First-principles data

Formula	Symmetry	Functional	Remark	Result
C16H16O7	Fdd2	hybrid DFT (HSE06)	-	computed E_g (direct) 5.80 eV; computed E_g^SOC 5.80 eV
Ba2 Ce1 S4	Pbam	hybrid DFT (HSE06)	-	computed E_g (direct) 2.38 eV; computed E_g^SOC 2.25 eV; computed minimum direct band gap with spin-orbit coupling 2.32 eV
Ag3Mg(AsO4)2	P1	hybrid DFT (HSE06)	-	computed E_g (direct) 1.32 eV
Mg9 O24 V10	P-1	hybrid DFT (HSE06)	-	computed E_g (direct) 2.28 eV
Ag1 Cl6 Cs1 Ir1	P312	hybrid DFT (HSE06)	-	computed E_g (direct) 0.49 eV
K2 O6 Sn1 U1	Fm-3m	hybrid DFT (HSE06)	-	computed E_g (direct) 3.79 eV; computed E_g^SOC 3.41 eV; computed minimum direct band gap with spin-orbit coupling 3.42 eV
Br1 Te3	P-1	r2SCAN+rVV10	-	computed E_g (direct) 0.94 eV; computed E_g^SOC 0.79 eV
Br8 Co2 Cs1 K1	P-1	hybrid DFT (HSE06)	-	computed E_g (direct) 2.18 eV
Cl3 Er1	C2/m	hybrid DFT (HSE06)	4f levels left out	computed E_g (direct) 6.16 eV
Na5 P4 Ta1 Yb1	Cc	DFT (r2SCAN)	-	computed E_g (direct) 0.28 eV; computed E_g^SOC 0.00 eV
Pb2 S4 Si1	P2_1/c	hybrid DFT (HSE06)	-	computed E_g (direct) 3.00 eV; computed E_g^SOC 2.49 eV; computed minimum direct band gap with spin-orbit coupling 2.51 eV
Ca1 Cl6 Pb1 Sr1	P4_2nm	hybrid DFT (HSE06)	-	computed E_g (direct) 5.56 eV; computed E_g^SOC 4.63 eV; computed minimum direct band gap with spin-orbit coupling 4.63 eV
As1 Se4 Y1	P-1	r2SCAN+rVV10	-	computed E_g (direct) 0.87 eV
Al1 As1 O1 Yb1	Pmc2_1	hybrid DFT (HSE06)	-	computed E_g (direct) 1.46 eV; computed E_g^SOC 0.94 eV; computed minimum direct band gap with spin-orbit coupling 1.00 eV
Br1 O2 Sb1 Sn1	Cmcm	DFT (r2SCAN)	-	computed E_g (direct) 2.19 eV; computed E_g^SOC 1.76 eV
Cs1 Np1 S5 Sc1	Cmcm	hybrid DFT (HSE06)	-	computed E_g (direct) 1.88 eV
F3 Nb1 O1	Aem2	hybrid DFT (HSE06)	-	computed E_g (direct) 4.40 eV; computed E_g^SOC 4.37 eV
Rb2NaCrI6	C2/m	r2SCAN+U+rVV10	-	computed E_g (direct) 1.44 eV; computed E_g^SOC 1.18 eV
Ba3 O6 Pt1 Zn1	R-3c	hybrid DFT (HSE06)	-	computed E_g (direct) 4.39 eV; computed E_g^SOC 4.20 eV; computed minimum direct band gap with spin-orbit coupling 4.26 eV
LiPd2S3	R-3m	hybrid DFT (HSE06)	-	computed E_g (direct) 1.20 eV; computed E_g^SOC 1.19 eV
KAu2UI8	P-1	r2SCAN+rVV10	-	computed E_g (direct) 0.31 eV; computed E_g^SOC 0.30 eV
Cl6 H1 Os1	P-1	hybrid DFT (HSE06)	-	computed E_g (direct) 1.84 eV
P4 Pa1 Sr2 Y1	P2/m	r2SCAN+rVV10	-	computed E_g (direct) 0.63 eV; computed E_g^SOC 0.53 eV
Cu1 O7 V2 Zn1	C2	hybrid DFT (HSE06)	-	computed E_g (direct) 3.60 eV
Rb2WS4	Pnma	hybrid DFT (HSE06)	-	computed E_g (direct) 2.76 eV; computed E_g^SOC 2.76 eV; computed minimum direct band gap with spin-orbit coupling 2.76 eV
K5 Np1 O6	C2/m	hybrid DFT (HSE06)	-	computed E_g (direct) 3.37 eV; computed E_g^SOC 2.96 eV; computed minimum direct band gap with spin-orbit coupling 2.97 eV
Ag2 Ca1 F9 Rb3	P-3m1	hybrid DFT (HSE06)	-	computed E_g (direct) 0.76 eV
O	P4_2/mnm	hybrid DFT (HSE06)	-	computed E_g (direct) 4.50 eV
Ag1 Ge1 Li1 O3	Pnma	DFT (r2SCAN)	-	computed E_g (direct) 2.21 eV
F4 Ni1 Sr1	Cmcm	hybrid DFT (HSE06)	-	computed E_g (direct) 6.40 eV
F5 Fe3 O1	P2_1	hybrid DFT (HSE06)	-	computed E_g (direct) 1.95 eV
Ir1 S6 Sb3	P2_1/m	hybrid DFT (HSE06)	-	computed E_g (direct) 1.34 eV; computed E_g^SOC 1.26 eV; computed minimum direct band gap with spin-orbit coupling 1.31 eV